Calculations on the reaction Hf(OtBu)4 → C16H35HfO4* + H* (by C-H scission; Hf(OtBu)4 = tetrakis(tert-butoxo)hafnium) at a full inhibitor layer of bis(dimethylamino)dimethylsilane (bound by SiMe2(NMe2)2 → SiC4H12N* + C2H6N*; 1.3 per nm²) on bare W(110) (1.48 nm² cell) with r2SCAN+rVV10 (remark: the inhibitors move aside, over an unknown barrier) yield a Bader charge of the reacting W atom at the transition state of 0.09 e, a Bader charge of the reacting C atom at the transition state of -0.25 e and a Bader charge of the reacting H atom at the transition state of -0.17 e.